With PBEsol, we obtain for the titanium bismuth iron oxide TiBiFe₂O₆ (R3, #146) (ε_biax = +4.5% in the (0001) plane, all other strains zero) a mean distance to the nearest neighbour of 2.020 Å, a shortest distance from Bi to its first shell of neighbours of 2.355 Å and a longest distance from Bi to its first shell of neighbours of 2.462 Å.

With r2SCAN, we obtain for SnSi₂Ge₃ (P3m1, #156) a volume of 24 Å³ per atom.